DFT results

[GGA-PBEsol] monoclinic Zn2SiGeN4 (Pc, #7): calculated band gap = 2.68 eV
[PBEsol+D3(BJ)] orthorhombic Li2Ga (Cmcm, #63), (010) slab, 14.0-Å-thick slab: density of states within about 0.2 eV of the Fermi level = 0.377 states/eV per atom
[GGA-PBEsol] FeCoNi (Imm2), (010) surface, 3.5 Å film: work function = 4.79 eV
[GGA-PBEsol] orthorhombic LiTaO3 (Cmcm, #63), (100) slab, 13.2-Å-thick slab: electron affinity = 4.06 eV
[r²SCAN] orthorhombic Ge2SiC (Pmm2, #25) (remark: doubtful: the cell's symmetry or starting geometry may have kept it from a lower structure): lattice constant a = 3.197 Å, lattice constant b = 3.769 Å, lattice constant c = 5.282 Å
[r²SCAN] monoclinic GeSiO4 (P21/c, #14), (001) slab, 9.4-Å-thick slab: electron affinity = 4.29 eV
[LDA] hexagonal RhCo (P-6m2, #187), (11-20) slab, 5.2-Å-thick slab: net moment = 1.34 μB/atom
[PBE+D3(BJ)] monoclinic Se2S (C2, #5) (remark: doubtful): hole mass (harmonic mean over directions) = 0.374 m_e
[HSE06@PBE] trigonal BeZn2S3 (P3m1, #156), (11-20) slab, 3.7-Å-thick slab: ionization energy = 7.20 eV
[r²SCAN+rVV10] IrPtGe2 (Pmn21), (100) surface, 7.4 Å film: surface energy = 1.91 J/m2
[MS2] trigonal VAsBr (P3m1, #156), two-dimensional (2D) nanosheet, 2-layer slab: net moment = 0.35 μB/atom
[GGA-PBEsol] orthorhombic Cd4HgTe5 (Imm2, #44) (remark: doubtful: the gap is so narrow that the bands may be inverted): hole mass (harmonic mean over directions) = 0.076 m_e